Simulation summary

Calculations on Fm-3m Co2FeAl(111) on F-43m BN(110) with r2SCAN+rVV10 (remark: this method failed a lab check: work of separation) yield an ideal work of separation (W_sep) of 2.25 J/m². Calculations on a Pt3Ir gate electrode on amorphous ZrO2 with r2SCAN with HSE06 band edges (remark: a learned potential made the glass; doubtful) yield a p-type SBH of 2.86 eV. Calculations on a CdF2 (111)/InVO4 (010) junction with r2SCAN+rVV10 with HSE06 band edges yield a valence-band edge of the film above that of the substrate of -1.24 eV and a conduction-band edge of the film above that of the substrate of -0.659 eV. With r2SCAN+rVV10 with HSE06 band edges, we obtain for ML MoTe2 contacted by VN (100) (remark: this method failed a lab check: a barrier's change between two contacts, against spectra) an n-type SBH of 0.339 eV and a p-type SBH of 1.04 eV. With HSE06 + SOC, we obtain for the junction between Ge and GaAs1−xSbx (x = 0.5) on a (110) In0.1875Al0.125Ga0.6875As substrate a valence-band edge of the first layer above that of the second layer of 0.0705 eV, a theoretical band gap E_g of the first layer of 0.447 eV and a theoretical band gap E_g of the second layer of 0.837 eV. With r2SCAN+rVV10 with HSE06 band edges, we obtain for a ThO2 (110)/SrTiO3 (110) junction a valence-band edge of the film above that of the substrate of 0.644 eV and a conduction-band edge of the film above that of the substrate of 3.34 eV. With r2SCAN+rVV10, we obtain for Fm-3m HfN(100) on P63mc GaN(10-10) a minimum distance across the interface d_min of 2.09 Å and a potential step due to the interface dipole of -2.55 eV. With r²SCAN, we obtain for CuMg2AlS4 in Pmn21, #31 a theoretical minimum vertical gap between the valence and conduction bands of 2.68 eV. Calculations on BaF2 (111) with an Al (111) overlayer, lattice match 2 with r2SCAN+rVV10 (remark: this method failed a lab check: work of separation) yield an ideal work of separation (W_sep) of 0.475 J/m². With r²SCAN, we obtain for ZrSi2/SiGe (001) an interfacial energy per unit area (γ_int) of 0.847 J/m². With r2SCAN+rVV10 with HSE06 band edges, we obtain for the ThP (100)/BaWO4 (001) interface (remark: this method failed a lab check: a barrier's change between two metals on one substrate) an n-type SBH of 0.984 eV and a p-type SBH of 5.23 eV. With r²SCAN, we obtain for Zn3SiO4(O2) in C2221 a formation energy of -1.75 eV atom⁻¹. Calculations on a KMgF3 (110)/LaFeO3 (100) junction with r2SCAN+rVV10 with HSE06 band edges yield a valence-band edge of the film above that of the substrate of -3.93 eV and a conduction-band edge of the film above that of the substrate of 2.21 eV. Calculations on an IrPt gate electrode on amorphous Al2O3 with r²SCAN (remark: a learned potential made the glass; this method failed a lab check: effective work function on HfO₂) yield a gate electrode EWF of 5.26 eV. Calculations on aluminium antimonate in I41md, #109 with r²SCAN yield a modulus of elasticity in shear of 131 GPa and an E-modulus of 329 GPa. With r2SCAN+rVV10 with HSE06 band edges, we obtain for the Ag (111)/B4C (010) interface (remark: this method failed a lab check: a barrier's change between two metals on one substrate) an n-type SBH of 2.40 eV and a p-type SBH of 1.38 eV. With r2SCAN+rVV10, we obtain for cubic HfO2 (110) with a Si2CN4 (100) overlayer an ideal work of separation (W_sep) of 1.97 J/m², a minimum distance across the interface d_min of 1.63 Å and a potential step due to the interface dipole of 2.00 eV. Calculations on Fm-3m TiN(100) on Fm-3m Rb2Te(111) with r2SCAN+rVV10 with HSE06 band edges (remark: this method failed a lab check: a barrier's change between two metals on one substrate) yield an n-type SBH of 0.391 eV and a p-type SBH of 2.13 eV. Calculations on the Sb (01-15)/SrS (100) interface with r2SCAN+rVV10 with HSE06 band edges (remark: this method failed a lab check: a barrier's change between two metals on one substrate) yield an n-type SBH of 2.08 eV and a p-type SBH of 1.34 eV. With r2SCAN+rVV10 with HSE06 band edges, we obtain for R-3m YOF(0001) on I41/a CaWO4(112) a valence-band edge of the film above that of the substrate of 0.440 eV and a conduction-band edge of the film above that of the substrate of 1.52 eV. With r2SCAN+rVV10, we obtain for SiS2 (010) with a MgAl2C2 (0001) overlayer an ideal work of separation (W_sep) of 0.241 J/m², a minimum distance across the interface d_min of 3.00 Å and a potential step due to the interface dipole of 0.242 eV. With r²SCAN, we obtain for BaSr2Cu2Sc2O5S2 in I4/mmm, #139 a V/N of 15.6 Å^3/atom. With r2SCAN+rVV10, we obtain for a SnS/GaS van der Waals heterostructure an interlayer binding energy of 14.9 meV/Å², an interlayer distance of 3.47 Å and an interface dipole barrier of 0.0536 eV. Calculations on the junction between Al0.3125Ga0.6875As0.5Sb0.5 and InP on a (001) InP substrate with HSE06 + SOC yield a conduction-band edge of the second layer above that of the first layer of -0.458 eV, a valence-band edge of the first layer above that of the second layer of 0.691 eV, a theoretical band gap E_g of the first layer of 1.15 eV and a theoretical band gap E_g of the second layer of 1.38 eV. With r2SCAN+rVV10 with HSE06 band edges, we obtain for C2/c BiVO4(010) on P21 HfZrO4(001) [ferroelectric hafnia (100)] a valence-band edge of the film above that of the substrate of 0.655 eV and a conduction-band edge of the film above that of the substrate of -1.93 eV. Calculations on hexagonal cadmium(II) sulfide with HSE06 yield a theoretical E_g of 2.23 eV. Experiment gives CdS (P63mc) a band gap of 2.42 eV (hexagonal). With r2SCAN+rVV10 with HSE06 band edges, we obtain for a CaS (100)/Sr2TiO4 (001) junction, lattice match 2 a valence-band edge of the film above that of the substrate of 0.345 eV and a conduction-band edge of the film above that of the substrate of 0.206 eV. With r2SCAN+rVV10, we obtain for Mo (110) on a Hf-ended orthorhombic perovskite-structured SrHfO3 (101) substrate (remark: this method failed a lab check: a work of adhesion's change between two substrates) a separation work of 1.80 J/m², a work of adhesion W_ad (at most 2γ_metal) of 1.80 J/m² and a Young's contact angle of 118 degrees. Calculations on the junction between NaSbO3 and PbHfxTi1−xO3 (x = 0.25) on a (001) CaZr0.5Ge0.5O3 substrate with a dielectric-dependent hybrid + SOC yield a valence-band edge of the first layer above that of the second layer of -2.19 eV, a theoretical band gap E_g of the first layer of 3.59 eV and a theoretical band gap E_g of the second layer of 2.37 eV. With r²SCAN, we obtain for DyZrP2 in R-3m, #166 a formation energy of -1.71 eV atom⁻¹. Calculations on Sr2Nb2O7 (010) with a KZnF3 (110) overlayer with r2SCAN+rVV10 yield an ideal work of separation (W_sep) of 0.767 J/m², a minimum distance across the interface d_min of 2.41 Å and a potential step due to the interface dipole of -0.0381 eV. With r2SCAN+rVV10 with HSE06 band edges, we obtain for a CaMg2N2 (10-11)/SrMg2N2 (10-11) junction, lattice match 3 a valence-band edge of the film above that of the substrate of -0.0902 eV and a conduction-band edge of the film above that of the substrate of 0.271 eV.